Computed values

Compound  Space group  Theory  Remark  Energy relative to the composition-weighted average of BaSnO3 and PbSnO3 in their Pm-3m forms [meV/atom]
BaPbSn2O6  Fm-3m  DFT (PBEsol)  doubtful: the cell and its end members may not have kept one structure  -1.183